Calculated properties

Task: estimate the CCSD(T)//ωB97X-D3(BJ) result for the gas-phase dissociative ionization e⁻ + PdCp(NH2) → PdCp⁺ + NH2 + 2 e⁻ (remark: not checked against measurements; some of this molecule's thresholds have a large triples correction).
Answer: thermochemical onset at 0 K 9.42 eV

Task: estimate the r2SCAN-D4//ωB97X-D3(BJ) result for the gas-phase dissociative electron attachment e⁻ + YH(NEtMe)2 → Y(NEtMe)2 + H⁻ (remark: not checked against measurements).
Answer: thermochemical onset at 0 K 2.29 eV

Task: estimate the B2GP-PLYP-D3(BJ)//ωB97X-D3(BJ) result for the gas-phase dissociative ionization e⁻ + CoEt(CO)4 → CoEt(CO)3 + CO⁺ + 2 e⁻ (remark: not checked against measurements).
Answer: thermochemical onset at 0 K 15.16 eV

Task: estimate the r2SCAN-D4//ωB97X-D3(BJ) result for the gas-phase dissociative ionization e⁻ + LaPhCl2 → LaPhCl + Cl⁺ + 2 e⁻ (remark: not checked against measurements).
Answer: thermochemical onset at 0 K 18.33 eV